Simulation summary

zircon (ZrSiO4), zirconium vacancy next to fluorine at the oxygen position, charge -3, atom: Si with 3 O at 1.60 Å and 1 F at 1.62 Å, 1.6 Å from the defect by r²SCAN ΔSCF (remark: such values missed their lab check; the frozen core may make Si's shifts 10 to 20% too large) → Si 2p binding energy shift with respect to the pristine bulk 0.07 eV, Si 2p initial-state CLS vs. defect-free bulk -0.08 eV, final-state contribution to the Si 2p core-level shift relative to the perfect crystal 0.15 eV
4H-SiC (P63mc), interstitial Ru, net spin 1 μB at charge +1 and 0 μB at charge 0, in a metastable form at charge 0 by hybrid DFT (HSE06) (remark: one charge is never the lowest (negative U); a lower electronic state was found; such energies were too low in their lab check) → vertical photoionization energy for electron emission from charge state 0 1.34 eV, vertical photoluminescence energy for hole capture at charge 0 1.80 eV
amorphous oxide of Ga and Zn in the atomic ratio 1:2, O atom (bonded to 1 Ga and 2 Zn; 2.54 Å from the defect) at an O vacancy (charge +2; the missing O was bonded to 1 Ga and 3 Zn; nearest metals Ga at 1.8 Å, Zn at 2.2 Å, Zn at 2.3 Å, Zn at 2.3 Å and Zn at 3.1 Å) by LAK on r²SCAN geometries (remark: such values missed their lab check; a learned potential made the glass) → ¹⁷O quadrupolar coupling constant C_Q 4.30 MHz
amorphous oxide of In and Ga in the atomic ratio 1:2, Ga atom (bonded to 5 O at 1.84 to 2.22 Å), non-defective cell, melt-quench realization 4 by HSE06 on r²SCAN geometries (remark: such values missed their lab check; a learned potential made the glass) → gallium-71 quadrupolar coupling C_Q -18.0 MHz